DFT results

## zinc-blende Si0.5Ge0.5, boron–antimony complex (B_Ge–Sb_Si), an ordered alloy, charge 0, C3v symmetry, atom: the defect's B, with 3 Si and 1 Sb as neighbours
r2SCAN results
highest local vibrational mode (LVM) frequency with only this atom allowed to move: 567 1/cm
Einstein wavenumber along the intermediate principal axis (all other atoms fixed): 567 1/cm
lowest vibrational wavenumber from the single-atom partial Hessian (all other atoms frozen): 492 1/cm

## 4H-SiC, arsenic–fluorine complex (As_Si–F_C), 4H polytype, charge 0, C1 symmetry, atom: the defect's F, with 2 Si as neighbours
PBEsol at r²SCAN's lattice results
highest local vibrational mode (LVM) frequency with only this atom allowed to move: 625 1/cm

## diamond-cubic Ge in Fd-3m, No. 227, fluorine in an interstitial position, at the measured lattice, charge -1, Td symmetry, atom: the defect's F, with 10 Ge as neighbours
PBEsol results
remark: the cell may be too small; may depend on the cell's size and k-points
highest local vibrational mode (LVM) frequency with only this atom allowed to move: 196 1/cm

## 2H-MoS2, nitrogen–vacancy complex (N_S–V_S), 2H polytype, at the measured lattice, charge 0, Cs but nearly C3v symmetry, atom: the defect's N, with 3 Mo as neighbours
r2SCAN results
highest local vibrational mode (LVM) frequency with only this atom allowed to move: 668 1/cm
Einstein wavenumber along the intermediate principal axis (all other atoms fixed): 661 1/cm
lowest vibrational wavenumber from the single-atom partial Hessian (all other atoms frozen): 421 1/cm